Hf₃O [R3̄c, rhombohedral] | r²SCAN | ρ: 13.36 g/cm3 | decomposition energy (negative if stable): 6 meV per atom | cohesive energy (E_coh): 6.94 eV per atom | DOS(EF): 0.25 per eV per atom
dicalcium manganate [I4₁/acd, tetragonal] | r²SCAN | elongation of the equilibrium crystal shape: 1 | flatness of the crystal's equilibrium form: 1.208 | fractional area of the dominant set of symmetry-equivalent faces on the Wulff polyhedron: 39 % | Wulff-averaged surface energy: 1.07 J/m² | formation energy ΔEf for a 5 nm crystallite: -2.712 eV per atom | sphericity (Wulff construction): 0.86